According to DFT (r2SCAN), TaMoCN (P-3m1) has a reflectivity at 589 nm of 54.73 %, a n(589 nm) of 3.484, an extinction coefficient k at 589 nm of 3.268, a n(193 nm) of 2.071 and an extinction coefficient k at 193 nm of 1.877.
According to DFT (r2SCAN), neutral v_V (next to 6 O) in MgV3O4F4 (Pm) (24 atoms/cell) has a reflectivity at 589 nm of 5.968 %, a n(589 nm) of 1.560, an extinction coefficient k at 589 nm of 0.287, a n(193 nm) of 1.818 and an extinction coefficient k at 193 nm of 0.773.
According to DFT-PBEsol, InGaAl8As4Sb6 (Pm) has a reflectivity at 589 nm of 40.33 %, a n(589 nm) of 4.358, an extinction coefficient k at 589 nm of 0.711, a n(193 nm) of 0.871 and an extinction coefficient k at 193 nm of 2.274.
At the DFT-PBEsol level, Pd3Si4 (C2/m) shows a reflectivity at 589 nm of 53.79 %, a n(589 nm) of 3.254, an extinction coefficient k at 589 nm of 3.174 and an extinction coefficient k at 193 nm of 2.200.
At the MS0 level, Hf2MoO6 (C2/m) shows a reflectivity at 589 nm of 16.75 %, a n(589 nm) of 2.385, an extinction coefficient k at 589 nm of 0.029, a n(193 nm) of 2.523 and an extinction coefficient k at 193 nm of 0.788.
According to DFT (r2SCAN), OsInO4 (P2_1/c) has a reflectivity at 589 nm of 22.59 %, a n(589 nm) of 2.802, an extinction coefficient k at 589 nm of 0.149, a n(193 nm) of 2.007 and an extinction coefficient k at 193 nm of 1.170.
According to DFT (r2SCAN), WCo2Pt (Cmcm) has a reflectivity at 589 nm of 63.42 %, a n(589 nm) of 5.314, an extinction coefficient k at 589 nm of 4.271, a n(193 nm) of 1.288 and an extinction coefficient k at 193 nm of 2.393.
At the DFT-PBEsol level, neutral In_Hf in Hf2In4Ga (P4/mbm) (28 atoms/cell) shows a reflectivity at 589 nm of 60.94 %, a n(589 nm) of 3.731, an extinction coefficient k at 589 nm of 3.978, a n(193 nm) of 0.707 and an extinction coefficient k at 193 nm of 2.404.
At the DFT (r2SCAN) level, MgIn4GaO8 (R3m) shows a reflectivity at 589 nm of 3.205 %, a n(589 nm) of 1.167, an extinction coefficient k at 589 nm of 0.356, a n(193 nm) of 2.026 and an extinction coefficient k at 193 nm of 0.599.
According to DFT (r2SCAN), Sc2As (P4/nmm) has a reflectivity at 589 nm of 37.78 %, a n(589 nm) of 2.787, an extinction coefficient k at 589 nm of 1.891, a n(193 nm) of 1.678 and an extinction coefficient k at 193 nm of 2.112.
At the DFT (r2SCAN) level, BeHg4Te5 (Cm) shows a reflectivity at 589 nm of 38.15 %, a n(589 nm) of 3.603, an extinction coefficient k at 589 nm of 1.454, a n(193 nm) of 1.514 and an extinction coefficient k at 193 nm of 2.199.
At the SCAN level, rock-salt CdTe (Fm-3m) shows a reflectivity at 589 nm of 40.42 %, a n(589 nm) of 4.315, an extinction coefficient k at 589 nm of 0.848, a n(193 nm) of 1.113 and an extinction coefficient k at 193 nm of 1.345. When CdTe (F-43m) is measured, the refractive index is 2.7 (mid-IR optics).
According to DFT-PBEsol, Rh4CuAg4 (Imm2) has a reflectivity at 589 nm of 68.51 %, a n(589 nm) of 2.619, an extinction coefficient k at 589 nm of 4.491, a n(193 nm) of 0.941 and an extinction coefficient k at 193 nm of 1.581.
According to DFT-PBEsol, Pt12GaPbAl2 (I4/mmm) has a reflectivity at 589 nm of 62.65 %, a n(589 nm) of 4.802, an extinction coefficient k at 589 nm of 4.215, a n(193 nm) of 1.971 and an extinction coefficient k at 193 nm of 1.809.
At the DFT-PBEsol level, Li8Rh4Al3Ga (P-43m) shows a reflectivity at 589 nm of 68.52 %, a n(589 nm) of 1.651 and an extinction coefficient k at 193 nm of 1.121.
According to DFT-PBEsol, V4AgAuS8 (Cm) has a reflectivity at 589 nm of 41.29 %, a n(589 nm) of 3.811, a n(193 nm) of 1.408 and an extinction coefficient k at 193 nm of 1.919.
According to DFT-PBEsol, rutile VO2 (P42/mnm) has a reflectivity at 589 nm of 17.68 %, a n(589 nm) of 2.421, an extinction coefficient k at 589 nm of 0.243, a n(193 nm) of 2.147 and an extinction coefficient k at 193 nm of 1.269. In the lab, VO2 (P42/mnm) shows a refractive index of 2.96 (film, at 633 nm, 341 K, metallic state, at transition).
At the TM level, Ba2LiAg3In4 (P-4m2) shows a reflectivity at 589 nm of 66.40 %, a n(589 nm) of 1.400, an extinction coefficient k at 589 nm of 3.303, a n(193 nm) of 0.666 and an extinction coefficient k at 193 nm of 1.470.
At the DFT (r2SCAN) level, Si substituting for P in Cu3PS4 (I-42m) (1 in 4) shows a reflectivity at 589 nm of 27.76 %, a n(589 nm) of 3.030, an extinction coefficient k at 589 nm of 0.733, a n(193 nm) of 2.237 and an extinction coefficient k at 193 nm of 1.420.
At the DFT (r2SCAN) level, C15 ZrMo2 (Fd-3m) shows a reflectivity at 589 nm of 64.46 %, a n(589 nm) of 4.282, an extinction coefficient k at 589 nm of 4.505, a n(193 nm) of 1.068 and an extinction coefficient k at 193 nm of 2.909.
According to DFT (LDA), HfTaZr (P3m1) has a reflectivity at 589 nm of 59.27 %, a n(589 nm) of 2.437, an extinction coefficient k at 589 nm of 3.482, a n(193 nm) of 1.136 and an extinction coefficient k at 193 nm of 2.558.
At the SOGGA11 level, Zn2SnSe2S2 (P2) shows a reflectivity at 589 nm of 21.58 %, a n(589 nm) of 2.714, an extinction coefficient k at 589 nm of 0.223, a n(193 nm) of 2.268 and an extinction coefficient k at 193 nm of 1.467.
According to DFT-PBEsol, TaAg (Pm-3m) has a reflectivity at 589 nm of 54.83 %, an extinction coefficient k at 589 nm of 3.109 and a n(193 nm) of 2.128.
According to DFT (r2SCAN), BaSrIr2O6 (P3m1) has a reflectivity at 589 nm of 12.08 %, a n(589 nm) of 2.064, an extinction coefficient k at 589 nm of 0.052 and a n(193 nm) of 1.979.
According to DFT-PBEsol, TaNbVN3 (P3m1) has a reflectivity at 589 nm of 47.60 %, a n(589 nm) of 4.523 and a n(193 nm) of 2.500.
According to DFT-PBEsol, SnPbSeTe (I-4m2) has a reflectivity at 589 nm of 69.72 %, a n(589 nm) of 4.611, a n(193 nm) of 1.379 and an extinction coefficient k at 193 nm of 1.854.
According to AM05, CsRb2Na15As6 (P31m) has a reflectivity at 589 nm of 36.98 %, a n(589 nm) of 3.126, an extinction coefficient k at 589 nm of 1.679, a n(193 nm) of 0.661 and an extinction coefficient k at 193 nm of 1.165.
At the DFT (LDA) level, Y3AlN (Pm-3m) shows a reflectivity at 589 nm of 59.30 %, a n(589 nm) of 4.138, an extinction coefficient k at 589 nm of 3.778, a n(193 nm) of 1.295 and an extinction coefficient k at 193 nm of 1.715.
At the B1WC level, cadmium(II) selenide (P4_2/mnm) (remark: doubtful: the k-mesh, or the interpolation on it, may be too coarse) shows a reflectivity at 589 nm of 18.95 %, a n(589 nm) of 2.480 and an extinction coefficient k at 589 nm of 0.357. Experiment gives CdSe (P63mc) a refractive index of 2.5 (single crystal, at 10000 nm).
At the DFT (r2SCAN) level, TaSn3S6Se2 (Pm) shows a reflectivity at 589 nm of 22.87 %, a n(589 nm) of 2.681, an extinction coefficient k at 589 nm of 0.594, a n(193 nm) of 2.378 and an extinction coefficient k at 193 nm of 2.235.
At the AM05 level, Mo4W2Si3 (C2) shows a reflectivity at 589 nm of 55.28 %, a n(589 nm) of 4.711, an extinction coefficient k at 589 nm of 3.086, a n(193 nm) of 1.289 and an extinction coefficient k at 193 nm of 2.616.
According to SCAN, GaInSbAs (P1) has a reflectivity at 589 nm of 42.20 %, a n(589 nm) of 4.125, an extinction coefficient k at 589 nm of 1.510, a n(193 nm) of 0.936 and an extinction coefficient k at 193 nm of 2.356.